First-principles data

monoclinic Cd3(C4O4)2(OH)2 (space group C2/m) by r2SCAN+rVV10 -> stiffness coefficient c44 21.0 GPa, stiffness coefficient c55 25.4 GPa, stiffness coefficient c66 22.1 GPa, stiffness coefficient c15 12.9 GPa, stiffness coefficient c25 8.1 GPa, stiffness coefficient c35 15.4 GPa
monoclinic Zr3Hf2YN6 (space group C2/m) by r2SCAN -> worst-axis ρ0λ 13.4 ×10⁻¹⁶ Ω m²
monoclinic PtGdF7 (space group P2_1/c) by r2SCAN -> hole effective mass at 8 degrees from the direction perpendicular to the bc plane 5.6 m0, effective mass of holes in the b direction 11 m0, mh* (8° from c) 14 m0
orthorhombic Pb2TlPd3Ca3 (space group Amm2) by r2SCAN -> Drude plasma energy ħΩ_p 3.65 eV, Fermi velocity vF (rms) 5.41 ×10⁵ m/s, product of electrical resistivity ρ and carrier mean free path λ 21.9 ×10⁻¹⁶ Ω m², min. plasma freq. 3.42 eV, maximum Drude plasma frequency 4.03 eV, electrical resistivity times electron mean free path (ρ·λ) for transport along the best axis 19.2 ×10⁻¹⁶ Ω m²
Sr2Pt3AuZn4 (space group P-4m2) by r2SCAN -> ħω_p (intraband, unscreened) 4.45 eV, lowest bare plasma energy over all polarisations 3.11 eV, lowest plasmon energy ħω_pl 10.61 eV, negative of the ratio of the real to the imaginary part of the permittivity at 633 nm 0.64, solar absorptance αs (opaque) 34 %, visible transmittance T_vis at a film thickness of 10 nm 32 %
tetragonal Pt2FeZr (space group I4/mmm) by r2SCAN -> magnetization 0.51 T, spin polarization at the Fermi level -30 %
monoclinic Ga4Fe3V9 (space group Pm) by r2SCAN -> Ga 4p orbital occupancy per atom 2.7, band center ε_4p − EF of occupied Ga states -3.12 eV
monoclinic Na6HF5 (space group C2/m) by r2SCAN -> formation enthalpy -2.5 eV/atom
orthorhombic AuV5 (space group Cmmm) by r2SCAN -> V-3d N(EF) per eV per V atom 0.78, Au-5d N(EF) per eV per Au atom 0.15
orthorhombic SnCoHo (space group Pnma), 119Sn Mössbauer spectroscopy by r2SCAN -> δ(Sn) relative to CaSnO3 or SnO2 1.61 mm/s, QS(Sn) -0.48 mm/s, Vzz(Sn) 5.53 ×10²¹ V/m², ηQ(Sn) 0.57
monoclinic YbNaCl4 (space group P2/c) by r2SCAN+rVV10 -> dNN(Yb–Cl) 2.52 Å, dNN(Na–Cl) 2.72 Å
monoclinic AlAg3La3 (space group C2/m) by r2SCAN -> magnetization M 0.1 Bohr magnetons per atom
monoclinic TmPb2SbO6 (space group C2/m) by r2SCAN -> G-modulus 57.3 GPa, E 153 GPa, Poisson's ratio (μ) 0.33, D_calc 9.48 g/cc, bulk modulus (K) 151 GPa, A^U 1.0
Li2TlGaSe4 (space group I-4) by r2SCAN+rVV10 -> stiffness coefficient c16 -0.8 GPa
chalcopyrite CdSiSb2 by r2SCAN+rVV10 -> Cd 4d orbital occupancy per atom 10, occupied Cd 4d band centre relative to the VBM -8.91 eV, Si 3p orbital occupancy per atom 2.6, Sb 5s orbital occupancy per atom 1.7, occupied Sb 5s band centre relative to the VBM -9.52 eV, Sb 5p orbital occupancy per atom 3.8
Ba3Ru2O7 (space group I4/mmm) by r2SCAN -> mean Bader charge on barium atoms 1.56 e, mean Bader charge on ruthenium atoms 1.80 e, mean Bader charge on oxygen atoms -1.18 e
rhombohedral MnMgLi2F6 (space group R3) by HSE06 -> calculated bandgap energy 6.0 eV
orthorhombic Ga2Pd (space group Cmce) by r2SCAN -> Vzz(Pd) -3.45 ×10²¹ V/m², ηQ(Pd) 0.05, modulus of the palladium nuclear quadrupole coupling e²Qq/h 55.1 MHz, highest nuclear quadrupole resonance frequency of palladium 16.5 MHz
tetragonal CmFePO (space group P4/nmm) by r2SCAN -> mean net Bader charge per curium atom 1.97 e, mean Bader charge on iron atoms 0.51 e, mean Bader charge on phosphorus atoms -1.16 e, mean Bader charge on oxygen atoms -1.31 e
monoclinic Be2K4Cs2O5 (space group C2/m) by r2SCAN -> E_hull 0.0 meV/atom, cohesive energy 3.86 eV/atom, D_calc 3.62 g/cc
Cs2NaVO4 (space group P21/m) by r2SCAN -> Cs 5p orbital occupancy per atom 5.9, occupied Cs 5p band centre relative to the VBM -6.71 eV, V 3d orbital occupancy per atom 3.0, occupied V 3d band centre relative to the VBM -2.37 eV, O 2p orbital occupancy per atom 5.0, occupied O 2p band centre relative to the VBM -1.33 eV
cubic SnGaZn (space group F-43m) by r2SCAN -> Drude plasma energy ħΩ_p 9.65 eV, Fermi velocity vF (rms) 14.4 ×10⁵ m/s, product of electrical resistivity ρ and carrier mean free path λ 7.79 ×10⁻¹⁶ Ω m²
K6CdBr8 (space group Fm-3m) by r2SCAN+rVV10 -> mean Bader charge on potassium atoms 0.84 e, mean Bader charge on cadmium atoms 1.10 e, mean Bader charge on bromine atoms -0.77 e
monoclinic Zn2La6Ca (space group C2/m) by r2SCAN -> mean atomic volume 33 Å³ per atom
trigonal Nb2Eu3CaO9 (space group P-3m1) by r2SCAN -> magnetization M 1.4 Bohr magnetons per atom
Ca2AuGa4Al3 (space group P-4m2) by r2SCAN -> ε″ (interband, 0.5 eV) 21, ε″ (interband, 0.75 eV) 25, ε″ (interband, 1 eV) 30, ε″ (interband, 1.25 eV) 31, ε″ (interband, 1.5 eV) 33, ε″ (interband, 2 eV) 23
triclinic C19H13BrO3S (space group P-1) by r2SCAN+rVV10 -> C 2p orbital occupancy per atom 2.8, occupied C 2p band centre relative to the VBM -5.12 eV, H 1s orbital occupancy per atom 0.7, occupied H 1s band centre relative to the VBM -6.02 eV, O 2p orbital occupancy per atom 4.5, occupied O 2p band centre relative to the VBM -4.53 eV
tetragonal In4CuNi (space group I4/mcm) by r2SCAN -> Ni 3d orbital occupancy per atom 9.0, band center ε_3d − EF of occupied Ni states -1.91 eV, Cu 3d orbital occupancy per atom 9.7, band center ε_3d − EF of occupied Cu states -3.50 eV, In 5s orbital occupancy per atom 1.2, band center ε_5s − EF of occupied In states -5.59 eV
tetragonal Ga2Mn6C (space group P4/mmm) by r2SCAN -> ε″ (interband, 3 eV) 15, ε″ (interband, 5 eV) 11
trigonal Mo2CeCsO8 (space group P-3m1) by r2SCAN+U -> modulus of the molybdenum nuclear quadrupole coupling e²Qq/h 0.305 MHz, highest nuclear quadrupole resonance frequency of molybdenum 0.092 MHz
rhombohedral Ta4CaSe8 (space group R-3m) by r2SCAN -> reflectivity for light of wavelength 450 nm 19 %, reflectivity for light of wavelength 550 nm 28 %, reflectivity for light of wavelength 633 nm 48 %, reflectivity for light of wavelength 650 nm 50 %
rhombohedral Ga4AuPd3 (space group R3) by r2SCAN -> D(EF) 0.17 per eV per atom